the reaction CCHCHCHC* → CCHCHCC* + H* on Ru(10-15) | rev-vdW-DF2 | C-H distance in the transition state (breaking bond) 1.70 Å | magnitude of the transition state's imaginary frequency (rigid slab) 891 cm-1 | net Bader charge on the adsorbate in the transition state -1.32 e | zero-point correction to the forward barrier -0.16 eV